compound  space group  method  result  measured
YbNi4B  P6/mmm, no. 191  r²SCAN  main component V_zz of the EFG tensor at B -0.58 ×10²¹ V/m²; boron electric field gradient (EFG) asymmetry parameter 0.01; magnitude of the B quadrupole coupling constant 0.573 MHz; frequency of the uppermost B NQR line 0.286 MHz  -
CrP3O9  P-6c2, no. 188  HSE06  largest magnitude of the magnetisation integrated over one Cr-centred atomic sphere 2.46 Bohr magnetons  -
Lu2Ti2O7  C2/m, no. 12  r²SCAN  B/G ratio 3.11; longitudinal speed of sound 5.77 km s⁻¹; transverse sound velocity 2.74 km s⁻¹; Debye sound velocity v_D 3.08 km s⁻¹; Debye temperature 379 K; minimum lattice thermal conductivity κ_min 1.1 W m-1 K-1  -
Ca2Bi3  Pnna, no. 52  r2SCAN+rVV10  N(E_F) 0.25 per eV per atom  -
Cu4Au  Immm, no. 71  r²SCAN  plasma energy ħω_p 7.79 eV; Fermi-surface rms average of v_F 10.3 ×10⁵ m/s; figure of merit ρ_0λ 8.66 ×10⁻¹⁶ Ω m²; lowest free-carrier plasma energy 7.15 eV; maximum Drude plasma frequency 8.22 eV; resistivity × MFP along the best axis 8.02 ×10⁻¹⁶ Ω m²  -
C24H20Cl2N4  P-1  r2SCAN+rVV10  valence-band separation E_v1 − E_v2 0.04 eV  -
Y5Si3  I4/mcm, no. 140  r²SCAN  density 4.52 g/cc  Y5Si3 (D8_8, P63/mcm): density 4.5 g/cm³
Y2Co(SO4)2(TeO3)2  P-1, no. 2  r2SCAN+U  mean Y Bader volume 12.4 Å3; mean Co Bader volume 8.9 Å3; mean Te Bader volume 20.4 Å3; mean S Bader volume 3.5 Å3; mean O Bader volume 15.7 Å3  -
HfPt7  I4/mmm, no. 139  r²SCAN  R at λ = 450 nm 54 %; R at λ = 550 nm 68 %; R at λ = 633 nm 66 %; R at λ = 650 nm 65 %  -
BiSb11  Cm, no. 8  r2SCAN+rVV10  stiffness coefficient c44 33.3 GPa; stiffness coefficient c55 32.8 GPa; stiffness coefficient c66 33.4 GPa; stiffness coefficient c15 -20.5 GPa; stiffness coefficient c25 20.6 GPa; stiffness coefficient c35 0.3 GPa  -
LaIrSi-type BaPtAs  -  r2SCAN+rVV10  plasma energy ħω_p 1.51 eV; Fermi-surface rms average of v_F 2.86 ×10⁵ m/s; figure of merit ρ_0λ 66.4 ×10⁻¹⁶ Ω m²  -
UNi4Sn  F-43m, no. 216  r²SCAN  maximum spin moment within an atomic sphere 1.72 Bohr magnetons  -
Sr2MnTe2F2  P-4m2, no. 115  r²SCAN  m_e* in the ab plane 1.1 m_0; c-axis electron effective mass 6.5 m_0  -
Ti4Co3Zn  Pmmm, no. 47  r²SCAN  magnetic polarization J 0.28 T; Fermi-level spin polarization 71 %  -
ScTi2Ta  P4/mmm, no. 123  r²SCAN  R at λ = 450 nm 47 %; R at λ = 550 nm 49 %; R at λ = 633 nm 51 %; R at λ = 650 nm 51 %  -
La3Tl  Pm-3m, no. 221  r²SCAN  magnetic polarization J 0.094 T; Fermi-level spin polarization 17 %  -